one He atom + pristine 1L-MoS2 (1H phase, no substrate) was studied in transition-state theory on rev-vdW-DF2 on r2SCAN+rVV10 geometries (remark: not checked against measurements; rough, by a factor of ten or more; no tunnelling), where its log10 of the number of permeation-barrier crossings per pore per second from feed gas at 1 bar and 25 °C equals -84.7 and its log10 of the number of permeation-barrier crossings per pore per second from feed gas at 1 bar and 400 °C equals -33.8.